Simulation summary

[PBEsol+DMFT] FeTlF6 in R-3: largest paramagnetic-state d-shell local moment at long times = 4.794 μ_B, largest instantaneous d-shell magnetic moment = 4.813 μ_B
[PBEsol+DMFT] Fe2ZnAl in P4/mmm, Si substituting for Al, 1 in 8: largest paramagnetic-state d-shell local moment at long times = 1.646 μ_B, largest instantaneous d-shell magnetic moment = 2.179 μ_B
[PBEsol+DMFT] GaNiFe2 in P4/mmm: largest paramagnetic-state d-shell local moment at long times = 1.856 μ_B, largest instantaneous d-shell magnetic moment = 2.355 μ_B
[PBEsol+DMFT] KGeVCl6 in P312: largest paramagnetic-state d-shell local moment at long times = 2.024 μ_B, largest instantaneous d-shell magnetic moment = 2.234 μ_B
[PBEsol+DMFT] CoAuNa2O4 in Amm2 (remark: not the ground state): largest paramagnetic-state d-shell local moment at long times = 1.999 μ_B, largest instantaneous d-shell magnetic moment = 2.171 μ_B
[PBEsol+DMFT] CoIrHfSc in F-43m: largest paramagnetic-state d-shell local moment at long times = 0.671 μ_B, largest instantaneous d-shell magnetic moment = 1.516 μ_B
[PBEsol+DMFT] Nb2Ta2ZrHf in Cm: largest paramagnetic-state d-shell local moment at long times = 0.158 μ_B, largest instantaneous d-shell magnetic moment = 1.747 μ_B, quasi-particle mass in units of the bare band mass = 1.050
[PBEsol+DMFT] MnCaSrSe3 in Cmcm, neutral manganese vacancy defect, calculated in a cell of 36 atoms (remark: not the ground state): largest paramagnetic-state d-shell local moment at long times = 4.689 μ_B, largest instantaneous d-shell magnetic moment = 4.724 μ_B
[PBEsol+DMFT] Al3Co4Fe (1 1 0) surface in P4/mmm, 6.0-Å-thick slab: largest paramagnetic-state d-shell local moment at long times = 2.546 μ_B, largest instantaneous d-shell magnetic moment = 2.769 μ_B
[PBEsol+DMFT] Fe4Pt4Ni5 in P-1: largest paramagnetic-state d-shell local moment at long times = 2.684 μ_B, largest instantaneous d-shell magnetic moment = 2.874 μ_B
[PBEsol+DMFT] MAX-phase GaNb2C, iron dopant on a gallium site, 25% Fe substitution: largest paramagnetic-state d-shell local moment at long times = 0.888 μ_B, largest instantaneous d-shell magnetic moment = 1.991 μ_B
[PBEsol+DMFT] AlCo2Zr2 in Immm: largest paramagnetic-state d-shell local moment at long times = 0.120 μ_B, largest instantaneous d-shell magnetic moment = 1.430 μ_B, quasi-particle mass in units of the bare band mass = 1.152